Calculated properties

Calculations on the (11-20) facet of strontium lanthanum phosphide (SrLa2P) (R3m, rhombohedral) (6.1 Å thin film) with r²SCAN+rVV10+SOC yield a WF of 2.63 eV. Calculations on the (0001) facet of Sc4Pd2Ag intermetallic (R-3m, rhombohedral) (14.8 Å thin film) with r2SCAN yield a WF of 2.73 eV. With rev-vdW-DF2, we obtain for the (0 0 1) facet of HfAuIn intermetallic (Cmcm, orthorhombic) (6.8 Å thin film) a WF of 4.03 eV. With r2SCAN, we obtain for the (110) surface of Zr3Au (P4/mmm) (6.8 Å film) a WF of 3.83 eV. Calculations on the (1 1 1) facet of TiRh3 intermetallic (Pm-3m, cubic) (6.6 Å thin film) with HSEsol yield a WF of 4.78 eV. With r²SCAN+SOC, we obtain for the (11-20) facet of La2AgIn3 intermetallic (P3m1, trigonal) (4.9 Å thin film) a WF of 3.69 eV. Calculations on the (1 1 0) facet of Mg3Pd2In intermetallic (P4/mmm, tetragonal) (4.4 Å thin film) with HISS yield a WF of 3.94 eV. With r2SCAN, we obtain for the (11-20) facet of FeCo4Ni3 intermetallic (R3m, rhombohedral) (4.9 Å thin film) a WF of 4.36 eV. With MGGAC, we obtain for the (1 0 0) facet of strontium nickel antimonide (SrNi2Sb2) (P4/nmm, tetragonal) (8.9 Å thin film) a WF of 4.02 eV. With PBEsol, we obtain for the (1 0 1) facet of TaPt intermetallic (P4/mmm, tetragonal) (13.8 Å thin film) a WF of 4.93 eV. Calculations on the (1 0 1) facet of Ta2Sn intermetallic (I4/mmm, tetragonal) (9.8 Å thin film) with HSE06 yield a WF of 3.27 eV. With PBEsol, we obtain for the (1 1 0) facet of FeCo2Ni intermetallic (P4mm, tetragonal) (5.2 Å thin film) a WF of 4.81 eV. Calculations on the (10-10) facet of scandium zinc silicide (Sc3Zn4Si2) (P-62m, hexagonal) (11.1 Å thin film) with HSE06 yield a WF of 3.36 eV. Calculations on the (100) surface of Cs3PtO4 (I4/mmm) (6.7 Å film) with SOGGA yield a WF of 3.62 eV. Calculations on the (1 1 0) facet of ZrNb4Mn5 intermetallic (P4/mmm, tetragonal) (8.6 Å thin film) with MS-PBEl yield a WF of 4.33 eV. Calculations on the (1 0 0) facet of Y2RhNiAl intermetallic (Imm2, orthorhombic) (8.2 Å thin film) with mBEEF yield a WF of 3.54 eV. Calculations on the (1 1 0) facet of FePt5Zn4 intermetallic (P4/mmm, tetragonal) (6.0 Å thin film) with r²SCAN+rVV10 yield a WF of 4.91 eV. Calculations on the (100) surface of MgZn2Al2 (I4/mmm) (9.7 Å film) with PBEsol yield a WF of 4.23 eV. With PBEsol, we obtain for the (1 1 0) facet of lutetium chromium oxide (LuCrO4) (I4_1/amd, tetragonal) (7.4 Å thin film) a WF of 4.90 eV. With rVV10, we obtain for an isolated sheet of NbMo2S2Se4 (Cm, monoclinic) (2-layer) a WF of 5.69 eV. Calculations on the (0 0 1) facet of W2GeSi3 (P2_1/m, monoclinic) (7.9 Å thin film) with r²SCAN+SOC yield a WF of 4.83 eV. With PBEsol, we obtain for the (1 1 1) facet of palladium zinc boride (Pd6Zn2B) (Fm-3m, cubic) (4.6 Å thin film) a WF of 5.13 eV. Calculations on a (110) film of Ir2Co (about 9 Å thick ({100} on the underlying cubic axes)) with HSE06 (remark: doubtful) yield a WF of 4.98 eV. With r²SCAN+D3(BJ)-ATM, we obtain for the (0001) surface of Mg4Zn3 (P63/m) (4.6 Å film) (remark: doubtful) a WF of 3.97 eV. With HISS, we obtain for the (1 1 0) facet of HfZr3CN3 (P4mm, tetragonal) (11.4 Å thin film) a WF of 2.20 eV. With r2SCAN, we obtain for the (0 0 1) facet of VGe2O6 (C2/c, monoclinic) (10.4 Å thin film) a WF of 7.13 eV. With r2SCAN, we obtain for the (1 0 0) facet of Y2ScAu intermetallic (Imm2, orthorhombic) (3.6 Å thin film) a WF of 3.00 eV. Calculations on the (1 1 0) facet of titanium platinum gallium antimonide (Ti2Pt2GaSb) (I-42d, tetragonal) (8.6 Å thin film) with WC yield a WF of 3.90 eV. With PBEsol, we obtain for the (010) surface of PtNiCu6 (C2/m) (7.3 Å film) a WF of 4.93 eV. With r2SCAN, we obtain for the (110) surface of VCr2Mn (F-43m) (6.0 Å film) (remark: doubtful: the run may have ended in a false, metastable or unconverged electronic or spin state) a WF of 4.65 eV. Calculations on a (110) film of Hf2NbGa (about 7 Å thick, with Zn for the outermost Ga) with v2-sregTM yield a WF of 4.41 eV. With rVV10, we obtain for an isolated sheet of chromium manganese selenide (CrMnSe4) (P2/m, monoclinic) (1L) a WF of 5.57 eV.